At the DFT-r2SCAN level, a potassium-on-aluminum substitution in Al8SbAs7 in F-43m, #216 (site 16e of an ordered alloy, 4 As neighbours, ⟨d⟩ = 2.48 Å) (remark: the spin is unsure) shows a unpaired electrons (charge 0) of 2, a unpaired electrons (charge -1) of 1, a unpaired electrons (charge -2) of 0.0 and a local moment on the K atom (charge 0, in its PAW sphere) of 0.06 μB.

At the DFT-r2SCAN level, a boron-on-oxygen substitution in zircon (ZrSiO4) (remark: the spin is unsure) shows a unpaired electrons (charge -2) of 1, a unpaired electrons (charge -3) of 0.0, a local moment on the B atom (charge +2, in its PAW sphere) of 0.26 μB, a local moment on the B atom (charge 0, in its PAW sphere) of 0.32 μB, a local moment on the B atom (charge -1, in its PAW sphere) of 0.58 μB and a local moment on the B atom (charge -2, in its PAW sphere) of 0.26 μB.

According to DFT-r2SCAN, an iridium-on-scandium substitution in cubic scandium oxide in Ia-3, #206 (8a site, CN = 6 (O), d_avg = 2.12 Å) (remark: the spin is unsure) has a unpaired electrons (charge +3) of 3, a unpaired electrons (charge +2) of 2, a unpaired electrons (charge +1) of 1, a unpaired electrons (charge 0) of 0.0, a unpaired electrons (charge -3) of 1 and a unpaired electrons (charge -4) of 0.0.

According to DFT-r2SCAN, Co on Al's site in luzonite Ga3AlAs4 in P-43m (an ordered alloy) has a unpaired electrons (charge 0) of 2, a unpaired electrons (charge -1) of 3, a local moment on the Co atom (charge 0, in its PAW sphere) of 1.81 μB and a local moment on the Co atom (charge -1, in its PAW sphere) of 2.22 μB.